First-principles data

Al2 Ga2 N3 P1 (space group No. 35) by DFT-r2SCAN (remark: doubtful) => hole mass (harmonic mean over directions) 0.388 m_e
Ag1 Ir1 S2 (space group No. 164) by RPA@r2SCAN => energy of formation -0.3 eV per atom
Hg2 Mg2 Se3 Te1 (space group No. 160), ε_biax = -1% in the (11-20) plane by DFT-r2SCAN => lowest optical phonon at the zone centre (negative if imaginary) 17.91 cm⁻¹
Ba1 Mg1 Sc1 (space group No. 74) by DFT-PBEsol => bulk modulus 25 GPa
WMo4C5 (space group P-6m2) by optB86b-vdW => calculated band gap 0.0 eV
Mo3 Nb2 Ta1 (space group No. 35) by DFT-HSE06 (remark: doubtful: it includes the strain energy of another functional's geometry) => energy of formation 0.0 eV per atom
Ca2 Ga1 O6 Pt1 (space group No. 148) by DFT-PBEsol => volume 11 Å³ per atom
Ba1 Mg1 Zn2 (space group No. 38) by HSEsol => calculated band gap 0.0 eV
I6 Ti1 V1 (space group No. 162) by r2SCAN+D3(BJ) (remark: not the ground state) => energy of formation -1.1 eV per atom
Sn2 Y1 Zn1 (space group No. 129), ε_biax = -0.5% in the (001) plane by DFT-HSE06 => volume 23 Å³ per atom
Al3 As3 In1 P1 (space group No. 25), -1% strain applied along the [010] axis by DD-r2SCANH => calculated band gap 2.1 eV
Au1 Cu3 (space group No. 166) by DFT-HSE06 => calculated band gap 0.0 eV [measured: Au1 Cu3 (phase not stated): band gap = 0 eV (metallic, no gap)]
Au3 Ga1 Sr2 (space group No. 25) by DFT-PBEsol => volume 25 Å³ per atom
Ge1 Si1 Ti2 Zr2 (space group No. 99) by HISS (remark: without LO-TO splitting) => top optical phonon 358 cm⁻¹
Cu2 Ta1 (space group No. 139) by SevenNet-0 (machine-learned potential) (remark: doubtful: it relaxed to a cell whose proportions differ from the given one's by over 8%; without LO-TO splitting) => top optical phonon 187 cm⁻¹
Na2 Te5 (space group No. 12) by PET-OMAD-S (machine-learned potential) (remark: doubtful: it relaxed to a cell whose proportions differ from the given one's by over 8%; without LO-TO splitting) => top optical phonon 140 cm⁻¹